Simulation summary

When SnZrHf₂S₈ [Pm] is calculated with r²SCAN+D3(BJ), the mean interlayer d-spacing is 5.894 Å.
When PVS₄ [C2/m] is calculated with rVV10, the mean interlayer d-spacing is 6.255 Å.